Relaxed structures from a DFT study of these cases:
- an O vacancy with 2 N in place of 2 O beside it near the interface of orthorhombic Hf0.5Zr0.5O2(100) on amorphous SiO2
- an O vacancy near the interface of orthorhombic Hf0.5Zr0.5O2(100) on amorphous SiO2

They can include metastable forms and reference structures, such as a clean host or a free molecule. Learned potentials proposed many of the starting structures, and made any amorphous part.

A periodic cell (Hf25N2O171Si37Zr25, charge +1, net moment 1 μB), relaxed in r2SCAN:
260
Lattice="11.3069 0 0 0.0483 11.343 0 0 0 25.8547" pbc="T T T"
O 9.683 7.996 0.006
O 11.188 10.266 0.004
O 6.734 1.069 0.139
O 2.874 5.992 0.189
O 4.955 7.632 0.22
O 7.268 8.831 0.238
O 9.306 1.898 0.289
O 0.329 6.771 0.324
O 2.441 10.897 0.342
O 4.874 4.107 0.395
Zr 2.424 1.834 0.928
Zr 9.109 4.126 0.938
Hf 1.085 4.954 0.901
Hf 3.563 9.282 1.015
Zr 11.3 8.613 1.175
Zr 6.837 10.689 1.244
Hf 5.918 2.778 1.35
Zr 4.657 5.827 1.298
Hf 10.473 0.612 1.41
Hf 8.235 7.409 1.401
O 8.803 10.741 1.725
O 4.257 1.597 1.759
O 10.915 3.7 1.817
O 6.602 6.205 1.866
O 1.87 8.449 1.861
O 0.943 1.102 2.436
O 7.696 3.333 2.427
O 2.036 3.429 2.415
O 5.326 10.101 2.387
O 8.905 5.62 2.586
O 4.174 7.932 2.643
O 9.92 7.94 2.557
O 6.497 1.029 2.728
O 3.24 5.603 2.689
O 11.05 10.244 2.668
O 0.716 6.138 2.937
O 5.3 4.036 2.997
O 7.49 8.694 2.957
O 3.018 10.746 3.021
O 9.797 1.624 3.092
Zr 4.605 0.524 3.601
Zr 0.273 2.866 3.594
Zr 7.072 5.13 3.646
Zr 2.432 7.343 3.601
Zr 9.28 9.716 3.706
Hf 5.654 8.615 3.947
Hf 7.96 1.831 3.999
Hf 3.435 4.092 4.019
Hf 10.322 6.321 4.001
Hf 1.267 10.9 3.963
O 3.499 2.002 4.452
O 10.349 4.26 4.513
O 5.841 6.554 4.484
O 1.254 8.813 4.492
O 8.109 11.123 4.527
O 0.521 1.299 5.013
O 5.078 10.359 5.033
O 7.308 3.575 5.064
O 2.761 5.836 5.135
O 9.582 8.115 5.058
O 1.679 3.578 5.228
O 8.471 5.852 5.23
O 3.942 8.108 5.244
O 6.185 1.317 5.32
O 10.721 10.401 5.256
O 9.182 2.049 5.732
O 4.708 4.276 5.705
O 0.19 6.546 5.714
O 6.972 8.834 5.664
O 2.491 11.101 5.706
Zr 2.301 1.821 6.271
Zr 9.14 4.117 6.28
Zr 4.59 6.373 6.253
Zr 0.088 8.651 6.252
Zr 6.882 10.911 6.279
Hf 10.355 0.653 6.591
Hf 5.894 2.907 6.637
Hf 8.144 7.467 6.6
Hf 3.67 9.71 6.6
Hf 1.369 5.164 6.659
O 1.955 8.603 7.136
O 4.142 1.816 7.201
O 10.95 4.031 7.2
O 6.438 6.271 7.181
O 8.687 10.867 7.189
O 0.816 1.145 7.582
O 7.663 3.485 7.736
O 3.17 5.655 7.685
O 9.908 8.005 7.654
O 5.418 10.284 7.701
O 4.357 7.963 7.831
O 11.032 10.225 7.81
O 6.554 1.2 7.941
O 1.965 3.404 7.926
O 8.852 5.733 7.864
O 0.775 6.356 8.323
O 7.505 8.605 8.293
O 3.069 10.837 8.35
O 9.762 1.829 8.361
O 5.302 4.003 8.418
Zr 2.543 7.462 8.843
Zr 4.746 0.7 8.932
Zr 0.158 2.899 8.945
Zr 7.016 5.255 8.889
Zr 9.238 9.743 8.922
Hf 1.197 10.829 9.091
Hf 10.266 6.561 9.239
Hf 7.915 2.003 9.333
Hf 3.459 4.047 9.265
Hf 5.694 8.797 9.283
O 1.299 8.786 9.714
O 8.346 0.051 10.007
O 3.458 1.899 9.958
O 10.67 4.58 10.023
O 0.599 1.214 10.091
O 6.163 6.783 10.079
O 2.603 5.805 10.222
O 9.444 8.161 10.23
O 8.526 5.898 10.339
O 3.986 8.182 10.416
O 10.756 10.335 10.372
O 4.961 10.537 10.36
O 7.293 3.761 10.492
O 6.196 1.498 10.553
O 1.619 3.475 10.61
O 7.029 9.246 10.825
O 9.348 2.351 10.941
O 4.498 4.128 11.011
O 2.083 10.819 11.074
O 0.097 6.826 11.208
Zr 4.406 6.283 11.36
Zr 2.13 1.57 11.492
Zr 9.094 4.307 11.494
Hf 7.859 7.532 11.534
Hf 9.96 0.458 11.556
Hf 1.158 5.212 11.582
Zr 0.555 8.874 11.699
Zr 6.789 11.148 11.674
Hf 3.607 9.801 11.945
Hf 5.88 3.244 12.253
N 2.407 8.225 12.388
O 8.361 0.2 12.64
O 0.143 1.526 12.571
O 10.926 4.179 12.706
O 6.03 7.598 12.704
O 5.652 5.229 12.801
O 8.691 5.959 12.834
O 3.403 0.65 12.897
O 2.679 5.658 12.873
O 8.725 8.607 12.906
O 10.668 10.332 12.938
O 5.993 1.343 13.091
O 5.273 10.35 13.168
O 1.846 3.094 13.302
O 7.783 3.751 13.322
Si 0.214 2.864 13.445
N 2.035 9.291 13.384
O 4.375 3.135 13.656
Si 4.787 0.492 13.778
Si 5.778 6.481 13.842
Si 9.792 9.297 13.843
O 11.046 8.238 14.137
Si 8.162 5.147 14.152
Si 2.924 6.11 14.439
Si 3.025 3.316 14.461
O 4.401 6.743 14.633
Si 1.251 8.561 14.739
O 6.96 6.028 14.837
O 10.995 2.728 14.913
O 1.842 7.098 15.056
O 2.784 4.711 15.226
O 9.067 9.696 15.223
O 4.71 0.626 15.401
O 9.229 5.054 15.351
O 2.721 2.181 15.574
O 0.26 0.354 15.966
O 1.239 9.366 16.141
Si 10.969 1.814 16.24
Si 4.034 1.735 16.414
O 4.931 3.103 16.546
O 9.587 7.446 16.52
O 9.421 1.618 16.631
Si 9.105 8.99 16.687
Si 9.528 5.846 16.752
Si 0.403 10.455 17.007
O 7.402 3.097 17.273
O 10.874 5.151 17.319
O 0.447 2.643 17.381
O 7.66 9.114 17.43
O 10.283 9.803 17.452
Si 5.935 3.568 17.736
O 3.671 1.271 17.922
Si 8.599 2.218 17.881
O 8.449 5.575 17.892
O 5.956 5.147 18.135
Si 11.038 3.819 18.241
O 1.031 11.051 18.38
O 7.992 0.993 18.731
O 9.619 3.169 18.724
Si 7.252 5.791 18.926
Si 7.047 8.896 18.941
O 5.527 2.708 19.036
O 7.28 7.347 19.308
O 5.449 9.062 19.252
Si 4.255 1.775 19.373
O 0.649 4.19 19.488
O 1.247 6.823 19.72
Si 8.511 0.054 19.943
O 7.871 9.933 19.875
Si 0.376 10.86 19.869
O 10.156 11.333 19.87
O 0.46 9.279 20.103
O 4.763 0.485 20.172
O 7.455 4.993 20.314
O 3.283 2.596 20.396
Si 1.166 5.366 20.434
O 3.039 8.704 20.395
Si 1.513 8.176 20.583
Si 4.642 8.755 20.649
O 2.659 5.061 20.932
O 1.078 0.338 21.038
O 5.094 4.285 21.185
O 8.127 0.777 21.316
Si 3.581 3.85 21.422
O 5.138 7.387 21.36
Si 6.61 4.551 21.622
O 0.199 5.467 21.73
Si 4.721 0.119 21.754
O 5.018 9.877 21.761
O 1.101 7.895 22.126
O 7.274 3.189 22.164
O 3.297 0.437 22.386
Si 7.316 1.602 22.409
Si 1.708 0.615 22.498
O 5.832 0.977 22.553
O 6.537 5.71 22.762
Si 0.467 6.591 22.867
Si 5.48 6.939 22.885
O 3.385 3.626 23.019
O 1.385 2.098 23.082
O 1.229 10.906 23.63
O 4.124 6.579 23.681
O 10.406 6.785 23.692
O 6.192 8.139 23.739
O 8.144 1.41 23.789
O 1.623 6.163 23.896
Si 2.483 2.811 24.091
Si 2.854 6.897 24.67
O 3.28 1.7 24.939
O 2.689 8.439 25.133
Si 5.893 8.645 25.228
Si 1.14 11.094 25.221
Si 7.935 1.912 25.279
Si 10.182 6.449 25.273
O 1.854 3.567 25.442
O 10.672 4.793 25.5
O 7.434 3.412 25.637
O 5.218 10.078 25.593
O 0.592 1.217 25.755
O 8.634 5.908 25.82

A periodic cell (Hf25N2O171Si37Zr25), relaxed in r2SCAN:
260
Lattice="11.3069 0 0 0.0483 11.343 0 0 0 25.8547" pbc="T T T"
O 9.657 7.983 0.009
O 6.71 1.052 0.141
O 2.852 5.982 0.183
O 9.285 1.87 0.282
O 0.307 6.758 0.334
O 4.918 7.631 0.251
O 7.236 8.82 0.261
O 4.853 4.096 0.392
O 2.417 10.898 0.357
Zr 2.398 1.815 0.94
Zr 9.086 4.108 0.942
Hf 1.064 4.939 0.916
Hf 3.533 9.299 1.083
Zr 11.274 8.602 1.181
Hf 5.891 2.761 1.348
Zr 4.627 5.811 1.308
Zr 6.814 10.683 1.265
Hf 10.452 0.59 1.417
Hf 8.21 7.388 1.41
O 8.782 10.717 1.727
O 4.234 1.574 1.76
O 10.892 3.68 1.817
O 6.579 6.179 1.855
O 1.835 8.434 1.884
O 0.92 1.077 2.437
O 7.668 3.309 2.414
O 2.009 3.407 2.412
O 5.303 10.074 2.405
O 8.878 5.598 2.59
O 9.898 7.915 2.557
O 6.471 1.005 2.729
O 3.202 5.585 2.685
O 4.127 7.926 2.691
O 11.022 10.224 2.685
O 0.689 6.114 2.948
O 5.267 4.016 2.992
O 7.464 8.661 2.98
O 2.989 10.715 3.011
O 9.771 1.606 3.088
Zr 4.584 0.499 3.619
Zr 0.247 2.834 3.608
Zr 2.385 7.324 3.633
Zr 7.04 5.107 3.652
Zr 9.253 9.683 3.725
Hf 7.939 1.799 4.004
Hf 3.404 4.073 4.019
Hf 10.293 6.295 4.018
Hf 5.627 8.583 3.977
Hf 1.245 10.867 3.99
O 3.463 1.979 4.439
O 10.321 4.223 4.516
O 5.804 6.526 4.464
O 1.226 8.792 4.529
O 8.087 11.093 4.536
O 0.488 1.265 5.019
O 7.282 3.541 5.044
O 9.548 8.081 5.048
O 5.041 10.329 5.033
O 2.731 5.811 5.131
O 1.65 3.556 5.224
O 8.458 5.811 5.229
O 6.147 1.288 5.299
O 3.927 8.076 5.316
O 10.684 10.37 5.296
O 9.141 1.991 5.747
O 4.659 4.245 5.709
O 0.167 6.531 5.729
O 6.937 8.808 5.703
O 2.469 11.075 5.711
Zr 2.277 1.784 6.275
Zr 9.107 4.07 6.295
Zr 4.551 6.343 6.299
Zr 11.332 8.641 6.318
Zr 6.827 10.896 6.3
Hf 5.848 2.864 6.626
Hf 8.09 7.412 6.588
Hf 10.292 0.585 6.652
Hf 1.355 5.145 6.656
Hf 3.653 9.688 6.661
O 6.416 6.175 7.071
O 4.125 1.724 7.169
O 10.937 4.034 7.196
O 1.882 8.624 7.212
O 8.605 10.78 7.263
O 0.77 1.129 7.589
O 9.812 7.98 7.625
O 7.601 3.469 7.697
O 3.126 5.662 7.688
O 5.396 10.274 7.677
O 6.537 1.179 7.948
O 1.973 3.382 7.904
O 8.802 5.678 7.866
O 10.954 10.211 7.9
O 4.265 8.019 7.961
O 9.728 1.872 8.341
O 0.739 6.35 8.35
O 5.256 3.877 8.411
O 7.405 8.355 8.411
O 3.027 10.841 8.36
Zr 4.746 0.62 8.932
Zr 0.145 2.878 8.921
Zr 6.916 5.228 8.878
Zr 2.468 7.465 8.918
Zr 9.016 9.695 9.091
Hf 1.157 10.816 9.124
Hf 10.195 6.509 9.168
Hf 7.907 2.034 9.329
Hf 3.46 4.012 9.278
Hf 5.683 8.543 9.512
O 5.449 6.361 9.616
O 1.203 8.818 9.834
O 3.502 1.933 9.922
O 8.386 0.182 10.032
O 10.576 4.569 9.988
O 0.552 1.201 10.106
O 2.699 5.76 10.208
O 9.706 8.139 10.194
O 7.306 3.762 10.442
O 8.334 6.042 10.404
O 5.077 10.412 10.358
O 1.596 3.453 10.516
O 10.685 10.386 10.517
O 6.18 1.508 10.556
O 3.608 8.163 10.627
O 7.526 9.377 10.718
O 9.339 2.396 10.998
O 2.296 10.952 10.961
O 4.489 4.175 11.089
O 0.106 6.765 11.2
O 5.874 7.861 11.437
Zr 2.163 1.586 11.452
Zr 9.072 4.379 11.499
Hf 1.146 5.171 11.516
Zr 4.42 6.314 11.544
Zr 0.14 8.8 11.624
Zr 6.799 11.161 11.63
Hf 9.971 0.556 11.674
Hf 7.917 7.59 11.828
Hf 3.529 9.742 11.981
Hf 5.967 3.301 12.206
O 6.203 5.513 12.441
O 0.258 1.623 12.597
O 8.35 0.131 12.679
O 10.954 4.21 12.661
O 9.48 8.579 12.652
O 2.433 6.007 12.768
O 3.35 0.809 12.979
O 8.842 5.848 12.993
N 1.948 9.064 13.027
O 5.964 1.393 13.066
O 5.173 10.402 13.139
O 10.806 10.554 13.14
O 1.946 3.337 13.232
O 7.89 3.608 13.28
Si 0.333 2.976 13.44
O 4.54 3.447 13.638
O 7.131 7.739 13.658
Si 4.76 0.555 13.763
Si 6.106 6.521 13.843
N 4.511 6.933 13.752
Si 9.969 9.425 13.948
Si 8.199 4.948 14.222
Si 3.04 6.381 14.271
Si 3.149 3.564 14.391
O 11.147 8.445 14.519
Si 1.447 8.738 14.629
O 11.139 2.87 14.92
O 6.808 5.492 14.903
O 2.947 4.986 15.096
O 2.127 7.36 15.134
O 8.919 9.644 15.145
O 4.704 0.744 15.388
O 2.799 2.431 15.494
O 9.227 4.931 15.466
O 0.292 0.469 15.917
O 1.617 9.684 15.971
Si 11.029 1.923 16.218
Si 4.052 1.89 16.37
O 9.515 7.397 16.503
O 9.465 1.756 16.574
O 4.99 3.218 16.555
Si 9.16 8.975 16.619
Si 9.537 5.815 16.801
Si 0.57 10.525 16.876
O 10.479 9.736 17.204
O 7.441 3.162 17.317
O 0.507 2.686 17.403
O 10.917 5.184 17.374
O 7.794 9.183 17.491
Si 5.977 3.642 17.766
O 3.628 1.423 17.865
Si 8.649 2.269 17.867
O 8.52 5.566 18.006
O 6.007 5.208 18.216
Si 11.09 3.842 18.278
O 1.085 11.09 18.319
O 8.049 1.009 18.674
O 9.678 3.17 18.757
O 5.537 2.744 19.038
Si 7.311 5.834 19.006
Si 7.117 8.937 18.965
O 5.5 9.047 19.23
Si 4.233 1.839 19.333
O 7.378 7.399 19.358
O 0.706 4.184 19.529
O 1.285 6.82 19.718
Si 0.423 10.868 19.797
O 10.19 11.306 19.784
Si 8.555 0.107 19.919
O 7.856 10.012 19.932
O 0.515 9.286 20.018
O 4.681 0.493 20.082
O 3.294 2.645 20.399
O 7.485 5.054 20.406
O 3.073 8.697 20.39
Si 1.2 5.38 20.462
Si 1.538 8.185 20.561
Si 4.68 8.759 20.625
O 1.087 0.324 21.014
O 2.687 5.098 20.989
O 5.123 4.288 21.232
O 8.229 0.901 21.272
O 5.169 7.405 21.37
Si 3.602 3.87 21.455
Si 4.717 0.145 21.67
Si 6.626 4.587 21.693
O 0.202 5.495 21.731
O 5.052 9.911 21.704
O 1.07 7.934 22.097
O 7.312 3.238 22.237
O 3.311 0.441 22.359
O 5.854 1.021 22.407
Si 7.348 1.638 22.381
Si 1.717 0.609 22.479
O 6.519 5.741 22.831
Si 0.452 6.63 22.863
Si 5.463 6.974 22.911
O 3.391 3.621 23.044
O 1.391 2.093 23.062
O 1.241 10.908 23.622
O 4.095 6.619 23.684
O 10.39 6.795 23.695
O 8.105 1.363 23.787
O 6.154 8.182 23.764
O 1.608 6.211 23.889
Si 2.472 2.799 24.1
Si 2.832 6.924 24.691
O 3.259 1.681 24.942
O 2.659 8.456 25.169
Si 1.128 11.085 25.218
Si 7.912 1.888 25.276
Si 10.164 6.438 25.277
Si 5.852 8.652 25.266
O 1.834 3.556 25.443
O 10.656 4.783 25.498
O 7.418 3.392 25.623
O 5.185 10.084 25.633
O 0.568 1.205 25.749
O 8.617 5.892 25.821
O 11.177 10.249 25.85

A periodic cell (Hf25N2O171Si37Zr25, charge +2), relaxed in r2SCAN:
260
Lattice="11.3069 0 0 0.0483 11.343 0 0 0 25.8547" pbc="T T T"
O 9.66 7.985 0.006
O 6.715 1.056 0.14
O 2.853 5.983 0.172
O 4.93 7.63 0.229
O 9.287 1.874 0.288
O 0.304 6.753 0.331
O 7.244 8.819 0.257
O 2.423 10.893 0.345
O 4.852 4.088 0.401
Zr 2.414 1.812 0.917
Zr 9.094 4.107 0.925
Hf 1.068 4.93 0.874
Hf 3.539 9.278 1.026
Zr 11.279 8.599 1.165
Zr 6.815 10.681 1.246
Hf 5.905 2.758 1.344
Zr 4.633 5.816 1.282
Hf 10.46 0.589 1.401
Hf 8.217 7.39 1.4
O 8.786 10.716 1.732
O 4.244 1.574 1.765
O 10.9 3.686 1.813
O 6.579 6.184 1.865
O 1.843 8.439 1.878
O 0.923 1.08 2.438
O 7.68 3.316 2.422
O 2.022 3.407 2.413
O 5.316 10.086 2.406
O 8.885 5.601 2.589
O 9.904 7.92 2.555
O 6.487 1.011 2.731
O 3.227 5.588 2.682
O 4.149 7.925 2.662
O 11.031 10.223 2.681
O 5.283 4.005 3.008
O 0.701 6.121 2.955
O 7.473 8.66 2.984
O 2.999 10.726 3.03
O 9.781 1.604 3.093
Zr 4.591 0.505 3.601
Zr 0.259 2.837 3.582
Zr 7.046 5.108 3.636
Zr 2.401 7.323 3.597
Zr 9.254 9.693 3.699
Hf 7.949 1.807 3.99
Hf 3.417 4.067 4.002
Hf 10.301 6.298 3.995
Hf 5.629 8.592 3.954
Hf 1.249 10.874 3.97
O 3.476 1.976 4.459
O 10.328 4.23 4.515
O 5.816 6.533 4.49
O 1.236 8.79 4.525
O 8.091 11.098 4.543
O 0.5 1.271 5.026
O 7.294 3.544 5.059
O 2.741 5.807 5.128
O 9.559 8.09 5.05
O 5.053 10.338 5.05
O 1.658 3.553 5.224
O 8.452 5.824 5.231
O 6.157 1.295 5.313
O 3.915 8.082 5.28
O 10.694 10.376 5.296
O 4.678 4.249 5.714
O 0.166 6.526 5.737
O 6.948 8.819 5.693
O 2.469 11.073 5.719
O 9.16 2.003 5.751
Zr 2.281 1.786 6.265
Zr 9.121 4.07 6.26
Zr 4.56 6.342 6.259
Zr 0.043 8.634 6.264
Zr 6.857 10.898 6.278
Hf 10.334 0.614 6.624
Hf 5.864 2.871 6.623
Hf 1.357 5.128 6.629
Hf 8.113 7.437 6.569
Hf 3.651 9.688 6.615
O 4.128 1.77 7.207
O 10.935 4.008 7.191
O 6.416 6.247 7.155
O 1.89 8.62 7.208
O 8.657 10.817 7.229
O 0.797 1.113 7.607
O 9.859 7.968 7.636
O 7.618 3.456 7.732
O 3.122 5.653 7.693
O 5.408 10.235 7.71
O 8.812 5.686 7.847
O 6.535 1.169 7.942
O 1.955 3.375 7.908
O 4.299 7.951 7.882
O 10.987 10.203 7.919
O 9.731 1.82 8.386
O 5.258 3.998 8.417
O 0.747 6.315 8.361
O 7.487 8.541 8.357
O 3.048 10.813 8.361
Zr 2.456 7.459 8.847
Zr 4.736 0.653 8.939
Zr 0.138 2.866 8.927
Zr 6.979 5.211 8.854
Zr 9.178 9.731 8.967
Hf 10.216 6.457 9.145
Hf 1.205 10.811 9.172
Hf 7.895 1.984 9.347
Hf 3.427 3.976 9.253
Hf 5.677 8.729 9.296
O 3.477 1.951 9.921
O 10.487 4.497 9.925
O 5.897 6.67 9.891
O 1.229 8.775 9.887
O 8.343 0.056 10.032
O 0.537 1.188 10.125
O 2.703 5.771 10.227
O 9.618 8.089 10.214
O 5.045 10.438 10.346
O 8.414 5.965 10.363
O 3.735 8.164 10.432
O 6.168 1.453 10.518
O 7.28 3.759 10.496
O 10.712 10.329 10.533
O 1.584 3.5 10.577
O 7.176 9.197 10.847
O 4.548 4.196 11.028
O 2.352 10.947 10.997
O 9.268 2.335 11.057
O 0.183 6.711 11.326
Zr 4.462 6.327 11.357
Zr 2.151 1.558 11.48
Zr 9.091 4.329 11.486
Hf 8.075 7.593 11.597
Hf 9.97 0.502 11.678
Hf 1.319 5.176 11.701
Zr 0.232 8.767 11.702
Zr 6.75 11.164 11.662
Hf 3.68 9.601 11.981
Hf 5.924 3.381 12.301
N 5.194 8.015 12.337
O 0.23 1.629 12.604
O 9.368 8.619 12.642
O 8.336 0.058 12.671
O 10.922 4.238 12.654
O 5.868 5.534 12.707
O 2.793 6.017 12.888
O 8.751 6.011 12.901
O 3.34 1.049 13.048
N 1.996 9.011 13.006
O 5.981 1.48 13.072
O 10.805 10.543 13.15
O 5.133 10.55 13.141
O 6.43 7.982 13.216
O 1.869 3.424 13.265
O 7.813 3.801 13.339
Si 0.264 2.983 13.449
O 4.465 3.49 13.71
Si 4.74 0.689 13.788
Si 9.93 9.424 13.931
Si 5.904 6.589 13.968
Si 8.244 5.154 14.208
O 11.131 8.384 14.344
Si 3.061 3.511 14.459
Si 3.023 6.291 14.523
Si 1.418 8.715 14.592
O 4.544 6.769 14.776
O 11.065 2.878 14.92
O 7.032 5.976 14.931
O 8.888 9.582 15.133
O 2.75 4.883 15.232
O 2.011 7.32 15.154
O 4.737 0.797 15.411
O 9.312 5.035 15.395
O 2.741 2.349 15.525
O 0.275 0.489 15.892
O 1.542 9.676 15.907
Si 10.983 1.925 16.225
Si 4.022 1.888 16.418
O 9.585 7.429 16.529
O 9.424 1.741 16.576
O 4.912 3.252 16.587
Si 9.149 8.983 16.645
Si 9.566 5.844 16.804
Si 0.551 10.55 16.857
O 10.449 9.79 17.18
O 7.392 3.149 17.293
O 0.47 2.683 17.401
O 10.915 5.184 17.395
O 7.771 9.171 17.483
Si 5.942 3.643 17.785
O 3.619 1.394 17.9
Si 8.605 2.268 17.867
O 8.474 5.57 17.928
O 5.984 5.21 18.216
Si 11.063 3.833 18.294
O 1.093 11.084 18.293
O 8.023 1.01 18.686
O 9.632 3.184 18.743
O 5.528 2.731 19.049
Si 7.304 5.83 18.987
Si 7.113 8.928 18.974
O 5.499 9.038 19.234
Si 4.233 1.819 19.365
O 7.391 7.39 19.351
O 0.683 4.158 19.543
O 1.267 6.801 19.708
O 10.199 11.315 19.75
Si 0.428 10.862 19.778
Si 8.562 0.101 19.914
O 7.873 10.001 19.922
O 0.515 9.277 19.985
O 4.699 0.477 20.104
O 3.291 2.627 20.419
O 7.492 5.032 20.375
O 3.068 8.674 20.374
Si 1.186 5.365 20.46
Si 1.529 8.172 20.541
Si 4.671 8.74 20.622
O 1.1 0.308 20.997
O 2.676 5.087 20.984
O 5.121 4.296 21.213
O 8.248 0.877 21.28
O 5.169 7.383 21.356
Si 3.604 3.871 21.45
Si 4.727 0.118 21.689
Si 6.632 4.572 21.667
O 0.191 5.487 21.731
O 5.039 9.88 21.715
O 1.062 7.931 22.081
O 7.302 3.216 22.211
O 3.318 0.427 22.371
O 5.873 0.98 22.432
Si 7.356 1.619 22.375
Si 1.724 0.597 22.463
O 6.535 5.724 22.812
Si 0.445 6.631 22.848
Si 5.477 6.955 22.892
O 3.404 3.627 23.044
O 1.403 2.081 23.053
O 1.237 10.903 23.613
O 4.109 6.608 23.677
O 10.388 6.801 23.689
O 6.175 8.163 23.747
O 8.123 1.371 23.785
O 1.601 6.21 23.88
Si 2.483 2.793 24.079
Si 2.837 6.911 24.664
O 3.272 1.683 24.939
O 2.664 8.445 25.154
Si 5.871 8.646 25.239
Si 1.131 11.085 25.203
Si 7.918 1.89 25.268
Si 10.163 6.44 25.263
O 1.839 3.548 25.429
O 10.654 4.778 25.483
O 7.421 3.393 25.629
O 5.199 10.077 25.617
O 0.577 1.205 25.749
O 8.619 5.894 25.821
O 11.179 10.256 25.852
